DFT results

- monoclinic IrVO3 (space group Pm): r2SCAN+U crystallographic density D_x 9.09 g/cm^3, decomposition energy (negative if stable) 71 meV per atom, Fermi-level density of states 0.27 per eV per atom
- monoclinic CuNi3O4 (space group C2/m): r2SCAN+U B_0 198 GPa